Computed values

Compound  Theory  Remark  Result
cubic Al(111)/monoclinic MnPS3(001) stack  r2SCAN+rVV10  this method failed a lab check: work of separation  work per unit area to separate the interface into two free surfaces 0.28 J m⁻²
hexagonal WN(10-10)/tetragonal PbF4(001) stack  r2SCAN+rVV10  this method failed a lab check: work of separation  work per unit area to separate the interface into two free surfaces 2.15 J m⁻²
hexagonal MoP(10-10)/cubic YbIn(110) stack  r2SCAN+rVV10  -  work per unit area to separate the interface into two free surfaces 2.51 J m⁻²; shortest nearest-neighbour distance across the interface 2.73 angstrom; ΔΦ (MoP relative to YbIn) 1.73 eV
tetragonal Ba2Nb5O9(001)/orthorhombic BaTiO3(100) stack  r2SCAN+rVV10  this method failed a lab check: work of separation  work per unit area to separate the interface into two free surfaces 2.92 J m⁻²
Pm-3m LaAlO3(110) on Fm-3m Cs2GeF6(110)  r2SCAN+rVV10  -  work per unit area to separate the interface into two free surfaces 0.46 J m⁻²; shortest nearest-neighbour distance across the interface 1.98 angstrom; interfacial dipole 1.79 eV
R-3m LaSb5O12(10-11) on P63mc InN(10-10)  r2SCAN+rVV10  -  work per unit area to separate the interface into two free surfaces 0.91 J m⁻²; shortest nearest-neighbour distance across the interface 2.16 angstrom; interfacial dipole 1.39 eV
tetragonal IrO2(100)/orthorhombic La3TaO7(001) stack  r2SCAN+rVV10  this method failed a lab check: work of separation  work per unit area to separate the interface into two free surfaces 1.91 J m⁻²
cubic LaMg(110)/tetragonal Bi2O2Te(103) stack  r2SCAN+rVV10  this method failed a lab check: work of separation  work per unit area to separate the interface into two free surfaces 2.27 J m⁻²
Zr(0001) in contact with CrB-structured TaB(101)  r2SCAN+rVV10  -  reversible work per unit area to separate the interface into two free surfaces 4.29 J m⁻²; work of adhesion (lesser of the work of separation and twice the metal surface energy) 3.90 J m⁻²; angle of contact 0 °; equilibrium interfacial distance d_0 1.85 angstrom
cubic GdSb(100)/trigonal Ta2C(0001) stack  r2SCAN+rVV10  -  work per unit area to separate the interface into two free surfaces 2.62 J m⁻²; shortest nearest-neighbour distance across the interface 2.77 angstrom; ΔΦ (GdSb relative to Ta2C) -0.96 eV
orthorhombic ZrGe(110)/cubic ZnSe(110) stack  r2SCAN+rVV10  this method failed a lab check: work of separation  work per unit area to separate the interface into two free surfaces 1.06 J m⁻²
rhombohedral LiNbO3(11-20)/trigonal Te(10-10) stack  r2SCAN+rVV10  -  work per unit area to separate the interface into two free surfaces 0.30 J m⁻²; shortest nearest-neighbour distance across the interface 2.72 angstrom; interfacial dipole 0.44 eV
Immm RbO(001) on P-4m2 InGaAs2(100) [zincblende (110)]  r2SCAN+rVV10  -  work per unit area to separate the interface into two free surfaces 0.41 J m⁻²; shortest nearest-neighbour distance across the interface 3.59 angstrom; interfacial dipole -2.91 eV
tetragonal BaTiO3(100)/hexagonal WSe2(0001) stack  r2SCAN+rVV10  -  work per unit area to separate the interface into two free surfaces 0.52 J m⁻²; shortest nearest-neighbour distance across the interface 2.96 angstrom
cubic HfB12(100)/cubic YSe(100) stack  r2SCAN+rVV10  -  work per unit area to separate the interface into two free surfaces 2.00 J m⁻²; shortest nearest-neighbour distance across the interface 2.23 angstrom; ΔΦ (HfB12 relative to YSe) 2.03 eV
hexagonal Lu(0001)/6H SiC(0001)B stack  r2SCAN+rVV10  this method failed a lab check: work of separation  work per unit area to separate the interface into two free surfaces 5.07 J m⁻²
cubic ZnSe(110)/orthorhombic BaB2Se6(001) stack  r2SCAN+rVV10  -  work per unit area to separate the interface into two free surfaces 0.22 J m⁻²; shortest nearest-neighbour distance across the interface 3.52 angstrom; interfacial dipole 0.00 eV
P63/mmc TiSe(10-10) on Cmcm TaB(010)  r2SCAN+rVV10  -  work per unit area to separate the interface into two free surfaces 2.73 J m⁻²; shortest nearest-neighbour distance across the interface 2.50 angstrom; ΔΦ (TiSe relative to TaB) -0.48 eV
P-4m2 Ga2AsP(001) [zincblende (100)] on Fm-3m MgSe(100)  r2SCAN+rVV10  -  work per unit area to separate the interface into two free surfaces 0.96 J m⁻²; shortest nearest-neighbour distance across the interface 2.68 angstrom; interfacial dipole 0.89 eV
triclinic In4Sn3O12(001)/rhombohedral InSe(0001) stack  r2SCAN+rVV10  -  work per unit area to separate the interface into two free surfaces 0.32 J m⁻²; shortest nearest-neighbour distance across the interface 2.86 angstrom; interfacial dipole 0.49 eV
TiN(001) in contact with ruthenium diboride-structured OsB2(110)  r2SCAN+rVV10  this method failed its lab check  reversible work per unit area to separate the interface into two free surfaces 2.13 J m⁻²; work of adhesion (lesser of the work of separation and twice the metal surface energy) 2.13 J m⁻²; angle of contact 79 °
orthorhombic V2C(111)/orthorhombic Pd2B(010) stack  r2SCAN+rVV10  -  work per unit area to separate the interface into two free surfaces 3.86 J m⁻²; shortest nearest-neighbour distance across the interface 1.67 angstrom; ΔΦ (V2C relative to Pd2B) -0.75 eV
cubic AcH2(111)/orthorhombic GeS(001) stack  r2SCAN+rVV10  this method failed a lab check: work of separation  work per unit area to separate the interface into two free surfaces 1.06 J m⁻²
trigonal PtTe2(0001)/cubic TbHg(111) stack  r2SCAN+rVV10  -  work per unit area to separate the interface into two free surfaces 1.89 J m⁻²; shortest nearest-neighbour distance across the interface 2.82 angstrom; ΔΦ (PtTe2 relative to TbHg) 1.70 eV
Pnnm Pd2B(101) on P63mc ZnO(11-20)  r2SCAN+rVV10  this method failed a lab check: work of separation  work per unit area to separate the interface into two free surfaces 1.45 J m⁻²
Pm-3m NiAl(110) on Fm-3m Tl2PtCl6(110)  r2SCAN+rVV10  this method failed a lab check: work of separation  work per unit area to separate the interface into two free surfaces 0.44 J m⁻²
TiO2(100) [P42/mnm]/rhombohedral LiTaO3(11-20) stack  r2SCAN+rVV10  -  work per unit area to separate the interface into two free surfaces 2.58 J m⁻²; shortest nearest-neighbour distance across the interface 1.86 angstrom; interfacial dipole 0.33 eV
cubic Cu(111)/monoclinic Y2SiO5(20-1) stack  r2SCAN+rVV10  this method failed a lab check: work of separation  work per unit area to separate the interface into two free surfaces 0.97 J m⁻²
orthorhombic NiSi(111)/hexagonal Zr2N2S(0001) stack  r2SCAN+rVV10  this method failed a lab check: work of separation  work per unit area to separate the interface into two free surfaces 2.01 J m⁻²
monoclinic HfSe3(001)/tetragonal CaHCl(001) stack  r2SCAN+rVV10  -  work per unit area to separate the interface into two free surfaces 0.22 J m⁻²; shortest nearest-neighbour distance across the interface 3.47 angstrom; interfacial dipole -0.09 eV
Pm-3m RbAu(110) on P63mc InN(11-20)  r2SCAN+rVV10  -  work per unit area to separate the interface into two free surfaces 0.73 J m⁻²; shortest nearest-neighbour distance across the interface 2.44 angstrom; interfacial dipole -1.83 eV
I4/mmm MoSi2(001) on Pbca HfO2(010)  r2SCAN+rVV10  this method failed a lab check: work of separation  work per unit area to separate the interface into two free surfaces 1.86 J m⁻²